First-principles data

When CaCoRhGe2 (I-4m2) is calculated with r²SCAN, the Ca 3d contribution to N(EF) in states per eV per Ca atom is 0.19, the Co 3d contribution to N(EF) in states per eV per Co atom is 0.53, the Rh 4d contribution to N(EF) in states per eV per Rh atom is 0.26, the Ge 4s contribution to N(EF) in states per eV per Ge atom is 0.030 and the Ge 4p contribution to N(EF) in states per eV per Ge atom is 0.19.
We ran r²SCAN on La6Ni2Cu (Immm) and found that its minimum lanthanum–nickel bond distance d_min is 2.74 Å and its minimum lanthanum–copper bond distance d_min is 2.99 Å.
We ran r2SCAN+rVV10 on K2AmCl8 (C2/m) and found that its absolute value of the spin moment μS at the Am site (SOC included) is 4.87 μB and its net spin magnetic moment including spin–orbit interaction is 4.85 μB per formula unit.
We ran r²SCAN on Mg3Rh2CuIn3 (P-62m) and found that its real dielectric function ε1(633 nm) is -12 and its ε″(633 nm) is 14.
When Sc5Ni4Cu (P4/mmm) is calculated with r²SCAN, the G is 44.5 GPa, the elastic modulus (E) is 118 GPa, the Poisson's ratio (μ) is 0.32, the ρ is 5.48 g/cm3, the bulk modulus under hydrostatic loading is 112 GPa and the universal anisotropic index is 0.09.
We ran HSE on NiFe2(PO4)2 (P2_1/c) and found that its calculated direct band gap is 3.56 eV.
We ran r²SCAN on MgNi2P (Pnma) and found that its DOS at EF is 0.35 per eV per atom.
When CuMg14AlO16 (P4/mmm) is calculated with r2SCAN+SOC, the spin splitting ΔEVB is 0.00 meV, the linear-in-k valence-band spin-splitting parameter is 0.00 eV Å, the conduction band spin-splitting energy is 0.00 meV and the spin-splitting coefficient αCB is 0.00 eV Å.
When Y4Mg (R-3m) is calculated with r²SCAN, the mean atoms-in-molecules (AIM) charge on Y is 0.25 e and the mean atoms-in-molecules (AIM) charge on Mg is -0.72 e.
We ran r2SCAN+rVV10 on YPSe2S2 (P-1) and found that its C24 is 2.1 GPa, its C25 is 0.3 GPa, its C26 is 3.1 GPa, its C34 is -3.1 GPa, its C35 is 1.4 GPa and its C36 is -1.6 GPa.
We ran r²SCAN on TiNbPd (P4/nmm) and found that its imaginary part of the interband dielectric function at 0.5 eV is 102, its imaginary part of the interband dielectric function at 0.75 eV is 68, its imaginary part of the interband dielectric function at 1 eV is 44, its imaginary part of the interband dielectric function at 1.25 eV is 31, its imaginary part of the interband dielectric function at 1.5 eV is 37 and its imaginary part of the interband dielectric function at 2 eV is 27.
We ran r²SCAN on Ag2SnSe2 (R-3m) and found that its volume-normalised absorption cross-section of a small spherical particle in water over 400–700 nm is 7.6 μm²/μm³ and its volume-normalised absorption cross-section of a small spherical particle in water over 700–1350 nm is 3.3 μm²/μm³.